{"compound": "gaseous FeOBr2⁺", "system": "sextet, rearranged, cation of: dibromooxoiron", "method": "ωB97X-D3(BJ)", "lowest spin population on an individual bromine atom from Hirshfeld analysis": 0.23, "maximum Hirshfeld Nα − Nβ on one Br atom": 0.42}
{"compound": "gaseous IrOBr3⁻", "system": "doublet, anion of: tribromooxoiridium", "method": "ωB97X-D3(BJ)", "lowest spin population on an individual bromine atom from Hirshfeld analysis": -0.03, "maximum Hirshfeld Nα − Nβ on one Br atom": 0.04}
{"compound": "gaseous CoOBr2⁺", "system": "quintet, rearranged, cation of: dibromooxocobalt", "method": "ωB97X-D3(BJ)", "lowest spin population on an individual bromine atom from Hirshfeld analysis": 0.25, "maximum Hirshfeld Nα − Nβ on one Br atom": 0.48}
{"compound": "gaseous NbOBr3⁻", "system": "doublet, anion of: tribromooxoniobium", "method": "ωB97X-D3(BJ)", "lowest spin population on an individual bromine atom from Hirshfeld analysis": 0.03, "maximum Hirshfeld Nα − Nβ on one Br atom": 0.08}
{"compound": "gaseous SnClBr3⁺", "system": "doublet, cation of: tribromochlorotin", "method": "ωB97X-D3(BJ)", "lowest spin population on an individual bromine atom from Hirshfeld analysis": -0.01, "maximum Hirshfeld Nα − Nβ on one Br atom": 0.50}
{"compound": "gaseous MoClBr3⁻", "system": "quartet, anion of: tribromochloromolybdenum", "method": "ωB97X-D3(BJ)", "lowest spin population on an individual bromine atom from Hirshfeld analysis": 0.12, "maximum Hirshfeld Nα − Nβ on one Br atom": 0.14}